First-principles data

Q: What does r2SCAN+rVV10 give for Ba3SbP (P2_1/c, monoclinic)?
A: The electron effective mass is 1.10 m0.

Task: estimate the r2SCAN+rVV10 result for ordered Y3IrTe1.5Se0.5 (C2/m, monoclinic).
Answer: mean net atomic charge of Y from Bader analysis 1.73 e, mean net atomic charge of Ir from Bader analysis -2.38 e, mean net atomic charge of Te from Bader analysis -1.38 e and mean net atomic charge of Se from Bader analysis -1.49 e